* Ti2ZnN MAX phase: r2SCAN meta-GGA principal component of the electric field gradient at the titanium site 2.02 ×10²¹ V/m², asymmetry parameter of the electric field gradient at Ti 0.00, absolute value of eQV_zz/h at the titanium nucleus 12.1 MHz, highest NQR transition frequency for Ti 2.58 MHz, principal component of the electric field gradient at the zinc site -9.74 ×10²¹ V/m², asymmetry parameter of the electric field gradient at Zn 0.00
* Rb2Mg2S3 (C2/m): r²SCAN+rVV10 principal component of the electric field gradient at the rubidium site 6.14 ×10²¹ V/m², asymmetry parameter of the electric field gradient at Rb 0.57, absolute value of eQV_zz/h at the rubidium nucleus 19.8 MHz, highest NQR transition frequency for Rb 10.4 MHz, principal component of the electric field gradient at the magnesium site -0.94 ×10²¹ V/m², asymmetry parameter of the electric field gradient at Mg 0.89